Simulation summary

formula	case	theory	remark	result
zinc-doped Hf0.5Zr0.5O2, monoclinic P21/c polymorph, 3.12% cation-site substitution, 1.56% of O sites vacant as compensation	ε_xx = ε_yy = +2% referred to the polar phase's (001) plane, this phase's own lowest-energy orientation, one SQS realization, Zr16Hf15ZnO63	DFT (PBEsol)	not checked against measurements	mean static permittivity (at fixed strain) 19.2; static permittivity normal to the film (at fixed strain, with its long axis in the film's plane and its twofold axis in the film's plane) 21.6; mean optical permittivity 5.07; lowest principal static permittivity (at fixed strain) 16.3; middle principal static permittivity (at fixed strain) 19.6; highest principal static permittivity (at fixed strain) 21.7
magnesium-doped Hf0.5Zr0.5O2, monoclinic P21/c polymorph, 3.12% cation-site substitution, 1.56% of O sites vacant as compensation	ε_xx = ε_yy = +1% referred to the polar phase's (001) plane, this phase's own lowest-energy orientation, one SQS realization, Zr16Hf15MgO63	DFT (PBEsol)	not checked against measurements	mean static permittivity (at fixed strain) 19.9; static permittivity normal to the film (at fixed strain, with its long axis along the film's normal and its twofold axis in the film's plane) 16.5; mean optical permittivity 5.08; lowest principal static permittivity (at fixed strain) 16.2; middle principal static permittivity (at fixed strain) 21.5; highest principal static permittivity (at fixed strain) 21.8
ZrO2:Ga (Pca2₁, 6.25% cation-site substitution, 1.56% of O sites vacant for charge balance)	(001)-oriented film at 0% biaxial strain, single Zr30Ga2O63 special quasirandom structure	r2SCAN meta-GGA	not checked against measurements	mean static permittivity (at fixed strain) 28.9; static permittivity normal to the film (at fixed strain) 36.1; mean optical permittivity 4.96; static permittivity along the long axis a (at fixed strain) 21.5; static permittivity along b (at fixed strain) 29.0; static permittivity along the polar axis c (at fixed strain) 36.1
monoclinic P21/c Hf0.5Zr0.5O2	ε_xx = ε_yy = +1% referred to the polar phase's (111) plane, this phase's own lowest-energy orientation, one SQS realization, Hf16Zr16O64	DFT (PBEsol)	not checked against measurements	mean static permittivity (at fixed strain) 20.6; static permittivity normal to the film (at fixed strain, with its long axis at about 55° to the film's normal, its twofold axis at about 55° to the film's normal and the normal within its obtuse angle) 21.7; mean optical permittivity 5.33; lowest principal static permittivity (at fixed strain) 17.5; middle principal static permittivity (at fixed strain) 21.4; highest principal static permittivity (at fixed strain) 22.7